Compound & Case & Method & Remark & Result \\
\hline
WO$_2$Cl$_2$* → WO$_2$Cl* + Cl* on Si-terminated tetragonal WSi$_2$(112) with 8.0 Cl/nm² preadsorbed & surface cell area 1.24 nm² & r2SCAN+rVV10//rev-vdW-DF2 & the same calculation in rev-vdW-DF2 missed its lab check on clean surfaces' barriers; the surface itself rearranges; the layer rearranges into a higher form than its reference, and a lower one may exist; an adsorbed state may be short-lived; the layer has a lower arrangement that the search missed; the saddle has no imaginary mode on a rigid slab; may include a further rebuilding of the surface & activation energy from the adsorbed reactant 0.19 eV \\
the reaction SiF3CH3* → SiF2CH3* + F* on Co/Si-terminated CoSi2(110) & - & r2SCAN+rVV10//rev-vdW-DF2 & the same calculation in rev-vdW-DF2 missed its lab check & activation energy from the adsorbed reactant 0.99 eV; transition-state energy relative to the gas-phase reactant 0.61 eV \\
HfSi(210) surface reaction SiCl$_3$N(CH$_3$)$_2$* → SiCl$_2$N(CH$_3$)$_2$* + Cl* (Si-terminated slab, cell edges b < c < a) & - & optB88-vdW//rev-vdW-DF2 & the same calculation in rev-vdW-DF2 missed its lab check & activation energy from the adsorbed reactant 0.14 eV; transition-state energy relative to the gas-phase reactant -0.89 eV \\
elementary step CoH(PF$_3$)$_4$* → Co(PF$_3$)$_4$* + H* on CoSi(100) (Co/Si termination, PF$_3$ precoverage 2.6 nm⁻²) & surface cell area 1.56 nm² & optB88-vdW//rev-vdW-DF2 & the same calculation in rev-vdW-DF2 missed its lab check on clean surfaces' barriers & activation energy from the adsorbed reactant 0.62 eV; transition-state energy relative to the gas-phase reactant -0.50 eV \\
reaction Ir(Me-amd)(CO)2* → Ir(Me-amd)(CO)* + CO* on Ir(111) precovered with 15.5 Zn per nm² & 1.61 nm² cell, Me-amd: N,N'-dimethylacetamidinate & optB88-vdW//rev-vdW-DF2 & the same calculation in rev-vdW-DF2 missed its lab check on clean surfaces' barriers & activation energy from the adsorbed reactant 1.13 eV; transition-state energy relative to the gas-phase reactant -0.29 eV; change in apparent activation energy relative to the clean surface, both measured from the gas phase 2.92 eV \\
reaction ScCp2* → Sc(cyclo[CCHCHCHCH])(Cp)* + H* on Sc/Si-terminated ScSi(010) (axes c < a < b) & - & optB88-vdW//rev-vdW-DF2 & the same calculation in rev-vdW-DF2 missed its lab check & activation energy from the adsorbed reactant 0.73 eV \\
Mo(acac)3* ⟶ Mo(CH$_3$C(O)CC(CH$_3$)O)(acac)2* + H* over Mo(110) at a precoverage of 11.4 Si nm⁻² & 1.75 nm² cell, acac: acetylacetonate & RPBE//rev-vdW-DF2 & the reactant is unbound in this method, so this means little & activation energy from the adsorbed reactant 0.75 eV \\
the reaction CH2CC* → CHCC* + H* on Al/Ru-terminated RuAl(110) & - & optB88-vdW//rev-vdW-DF2 & the same calculation in rev-vdW-DF2 missed its lab check & activation energy from the adsorbed reactant 0.55 eV \\
reaction Rh(acac)(cod)* → Rh(cod)* + acac* on Rh(100) & acac: acetylacetonate, cod: 1,5-cyclooctadiene & r2SCAN+rVV10//rev-vdW-DF2 & the same calculation in rev-vdW-DF2 missed its lab check & activation energy from the adsorbed reactant 0.67 eV; transition-state energy relative to the gas-phase reactant -3.33 eV \\
the reaction Ta(CH3O)4(NH)* → Ta(CH3O)4N* + H* on N-terminated ε-TaN(10-11) & - & RPBE//rev-vdW-DF2 & - & activation energy from the adsorbed reactant 0.96 eV \\
the reaction Si2H6* → SiH3SiH2* + H* on Si-terminated MnP-type RhSi(011) (axes b < a < c) & - & r2SCAN+rVV10//rev-vdW-DF2 & the same calculation in rev-vdW-DF2 missed its lab check; further bonds break past the saddle & activation energy from the adsorbed reactant 0.01 eV; transition-state energy relative to the gas-phase reactant -1.04 eV \\
HCOOH(a) → HCO(a) + OH(a) on Ru(0001) precovered with 2.0 × 10¹⁴ CH$_2$CHCHCH$_2$/cm² & surface cell area 1.02 nm² & rev-vdW-DF2 & this method missed its lab check on clean surfaces' barriers & activation energy from the adsorbed reactant 0.33 eV; change in apparent activation energy relative to the clean surface, both measured from the gas phase 0.07 eV \\
reaction CH$_2$CHCH$_2$* → CH$_2$CHCH* + H* on Ni-terminated δ-Ni$_2$Si(100) (axes b < a < c) precovered with 11.5 Si per nm² & surface cell area 1.05 nm² & r2SCAN+rVV10//rev-vdW-DF2 & the same calculation in rev-vdW-DF2 missed its lab check on clean surfaces' barriers; the surface itself rearranges; the barrier may be too high, as the path starts above the reactants' lowest state & activation energy from the adsorbed reactant 1.48 eV \\
CH$_3$CH$_2$CH$_3$_ads → CH$_3$CH$_2$CH$_2$_ads + H_ads on aluminum-terminated Ni$_2$Al$_3$(10-11) & - & rev-vdW-DF2 & this method missed its lab check & activation energy from the adsorbed reactant 1.09 eV; transition-state energy relative to the gas-phase reactant 0.79 eV \\
the reaction NiCp(NO)* → Ni(NO)* + (Cp)* on Ni/Si-terminated NiSi(111) precovered with 5.2 CH3 per nm² & 1.16 nm² cell & rev-vdW-DF2 & this method missed its lab check on clean surfaces' barriers; the layer rearranges into a higher form than its reference, and a lower one may exist; an adsorbed state may be short-lived; a lower path may have been missed & activation energy from the adsorbed reactant 1.81 eV \\
Hf(NH$_3$)Br$_4$* → Hf(HBr)(NH$_2$)Br$_3$* on Hf/N-terminated HfN(100) & - & rev-vdW-DF2 & this method missed its lab check & activation energy from the adsorbed reactant 1.62 eV \\
dissociation of adsorbed Ti(N(CH$_3$)$_2$)3 into adsorbed Ti(N(CH$_3$)$_2$)2 and adsorbed N(CH$_3$)$_2$ on Ti$_5$Si$_3$(0001) with Si/Ti termination & - & optB88-vdW//rev-vdW-DF2 & the same calculation in rev-vdW-DF2 missed its lab check; the program warned about an electronic state & activation energy from the adsorbed reactant 0.41 eV \\
the reaction Ni(iPr-amd)2* → Ni(iPr-amd)* + iPr-amd* on Al/Ni-terminated NiAl(110) precovered with 4.9 C2H5 per nm² & 1.64 nm² cell, iPr-amd: N,N'-diisopropylacetamidinate & RPBE//rev-vdW-DF2 & the barrier may be too high, as the path starts above the reactants' lowest state; the reactant is unbound in this method, so this means little & activation energy from the adsorbed reactant 4.04 eV \\
*Al(CH$_3$)$_3$ decomposition to *Al(CH$_3$)$_2$ + *CH$_3$ over the Al-terminated (110) facet of Al$_3$Ta already covered by 7.2 Br adatoms per nm² & surface cell area 1.4 nm² & rev-vdW-DF2 & this method missed its lab check on clean surfaces' barriers; the surface itself rearranges; the layer rearranges into a lower form than its reference; the layer has a lower arrangement that the search missed; counts from the reactant's rearranged layer; may include a further rebuilding of the surface & activation energy from the adsorbed reactant 0.50 eV \\
the reaction CF4* → CF3* + F* on W(110) & - & optB88-vdW//rev-vdW-DF2 & the same calculation in rev-vdW-DF2 missed its lab check & activation energy from the adsorbed reactant 1.12 eV; transition-state energy relative to the gas-phase reactant 0.92 eV \\
elementary step SiCl$_2$F$_2$* → SiCl$_2$F* + F* on the Si-terminated ZrSi$_2$(021) surface, axes c < a < b & - & RPBE//rev-vdW-DF2 & DFT didn't follow the whole path; the reactant is unbound in this method, so this means little & activation energy from the adsorbed reactant 0.92 eV \\
reaction AlH$_2$(CH$_3$O)* → AlH(CH$_3$O)* + H* on Al-terminated D023-ZrAl$_3$(110) & - & r2SCAN+rVV10//rev-vdW-DF2 & the same calculation in rev-vdW-DF2 missed its lab check & activation energy from the adsorbed reactant 0.32 eV; transition-state energy relative to the gas-phase reactant -2.46 eV \\
SiCH3* -> CH3* + Si* on Mo5Si3(110) with Si termination & - & r2SCAN+rVV10//rev-vdW-DF2 & the same calculation in rev-vdW-DF2 missed its lab check; a much lower path may exist & activation energy from the adsorbed reactant 1.62 eV \\
CH$_3$NH$_2$* → CH$_2$NH$_2$* + H* on Al/Cu-terminated θ-CuAl$_2$(101) & - & optB88-vdW//rev-vdW-DF2 & the same calculation in rev-vdW-DF2 missed its lab check & activation energy from the adsorbed reactant 1.73 eV; transition-state energy relative to the gas-phase reactant 0.67 eV \\